DFT results

According to ωB97X-D3(BJ), gaseous Se2⁻ (doublet, anion of: diselenium) has a per-atom Se Hirshfeld charge of -0.50 e and a Hirshfeld spin on each Se of 0.50.